Al3H4C2(PO4)3 (P-1) by HSE06 → computed minimum direct band gap 5.90 eV, crystallographic density D$_x$ 2.00 g/cm3
Rb$_2$ScHfO$_3$N (Pmm2, #25) by HSE06 → computed minimum direct band gap 3.92 eV